DFT results

At the r2SCAN+rVV10 level, a film of Ti2AlN(0001) on Dy2O2Te(103) (remark: this method failed a lab check: work of separation) shows an interfacial work of separation of 2.21 J m⁻².
At the r2SCAN+rVV10 level, a film of Pb(111) on Li3PO4(010) (remark: this method failed a lab check: a work of adhesion's change between two substrates) shows an interfacial work of separation of 0.33 J m⁻², an adhesion energy W_ad (capped at twice the metal's surface energy) of 0.33 J m⁻² and a Young–Dupré contact angle of 107 degrees.
At the r2SCAN+rVV10 level, a film of Nd(0001) on BaS(100) (remark: this method failed a lab check: work of separation) shows an interfacial work of separation of 0.87 J m⁻².
At the r2SCAN+rVV10 level, a film of PdGa(110) on In2O3(110) (remark: this method failed a lab check: work of separation) shows an interfacial work of separation of 2.02 J m⁻².
At the r2SCAN+rVV10 level, a film of CdO(100) on InSe(0001) (P-6m2) shows an interfacial work of separation of 0.49 J m⁻², a shortest nearest-neighbor distance across the interface of 2.93 Å and an interfacial dipole of 0.25 eV.
According to r2SCAN+rVV10, Pm-3m LaB6(111) on P63/m Si3N4(10-10) (remark: this method failed a lab check: work of separation) has an interfacial work of separation of 1.82 J m⁻².
At the r2SCAN+rVV10 level, F-43m SiC(110) on P42/mnm ZnF2(110) shows an interfacial work of separation of 2.12 J m⁻², a shortest nearest-neighbor distance across the interface of 1.71 Å and an interfacial dipole of 0.44 eV.
According to r2SCAN+rVV10, a film of Mo(110) on TaC(110) has an interfacial work of separation of 5.20 J m⁻², an adhesion energy W_ad (capped at twice the metal's surface energy) of 5.20 J m⁻², a Young–Dupré contact angle of 57 degrees and an interlayer distance at the interface of 1.97 Å.